DFT results

Fe2AlB2 (P4/mbm), elements: metals by r²SCAN → minimum anti-site pair energy 2.33 eV
BaZn2As2 (P-3m1), elements: metals by r²SCAN → minimum anti-site pair energy 3.15 eV
Fe2IrAl2 (I4/mmm), elements: metals by r²SCAN → minimum anti-site pair energy 0.69 eV
PbCu2SiS4 (P3_121), elements: metals by HSE06 → minimum anti-site pair energy 1.36 eV
PtCu7 (Fm-3m) by r²SCAN → minimum anti-site pair energy 0.14 eV
Ag2GaBSe4 (I-4) by HSE06 → minimum anti-site pair energy 0.50 eV
FeTaO4 (I4_1md), elements: metals by r2SCAN+U → minimum anti-site pair energy 0.11 eV
HfV4O12 (R-3), elements: metals by HSE06 → minimum anti-site pair energy 0.47 eV
ScPd7 (I4/mmm) by r²SCAN → minimum anti-site pair energy 0.36 eV
InSbSe (P3m1), elements: metals by r2SCANh → minimum anti-site pair energy 2.78 eV
Lu5Ge3 (P6_3/mcm), elements: metals by r²SCAN (remark: another defect is cheaper) → minimum anti-site pair energy 5.19 eV
L10 CoPt (P4/mmm) by r²SCAN → minimum anti-site pair energy 0.51 eV
SrBeBiH (R-3m), elements: metals by r²SCAN (remark: another defect is cheaper) → minimum anti-site pair energy 4.71 eV
Li2HgSnSe4 (Pmn2_1), elements: metals by r2SCAN+rVV10 → minimum anti-site pair energy 0.19 eV
SnTe (Pnma), elements: metals by r²SCAN → minimum anti-site pair energy 2.09 eV
CsRhTe2 (R-3m), elements: metals by r2SCAN+rVV10 → minimum anti-site pair energy 1.77 eV
ZrCo4Sn (F-43m), elements: metals by r²SCAN → minimum anti-site pair energy 1.14 eV
InAs (Pbam), elements: metals by r²SCAN → minimum anti-site pair energy 2.63 eV
Na3GaP2 (Ibam), elements: metals by r²SCAN → minimum anti-site pair energy 1.40 eV
ε-Cu15Si4 by r²SCAN → minimum anti-site pair energy 0.95 eV
Ti4Co7Si4 (Fd-3m), elements: metals by r²SCAN → minimum anti-site pair energy 3.10 eV
half-Heusler HfRhAs, elements: metals by r²SCAN (remark: another defect is cheaper) → minimum anti-site pair energy 5.27 eV
ordered AcAs0.2P0.8 (P6_3/mmc), elements: metals by r2SCAN+rVV10 (remark: another defect is cheaper) → minimum anti-site pair energy 10.08 eV
CsGaPo2 (C2/c), elements: metals by r²SCAN → minimum anti-site pair energy 2.68 eV